Calculations on Sc₅Ga₂Si (space group I4/mcm) with DFT-r2SCAN yield an interstitial electron count per f.u. of 0.24.
Calculations on YbAm2NbO6 (space group P21/c) with DFT-r2SCAN yield a nearest-neighbour Nb–O distance of 2.01 Å, a nearest-neighbour Yb–O distance of 2.25 Å and a nearest-neighbour Am–O distance of 2.42 Å.
With DFT-r2SCAN, we obtain for Gd₃Sn₇ (space group Cmmm) an elastic modulus c11 of 109 GPa, an elastic modulus c12 of 36.9 GPa, an elastic modulus c13 of 57.2 GPa, an elastic modulus c22 of 88.0 GPa, an elastic modulus c23 of 38.9 GPa and an elastic modulus c33 of 99.5 GPa.
With DFT-r2SCAN, we obtain for La₈InGa₂ (space group C2/m) an ε″ (interband, 0.5 eV) of 78, an ε″ (interband, 0.75 eV) of 61, an ε″ (interband, 1 eV) of 48, an ε″ (interband, 1.25 eV) of 39, an ε″ (interband, 1.5 eV) of 34 and an ε″ (interband, 2 eV) of 25.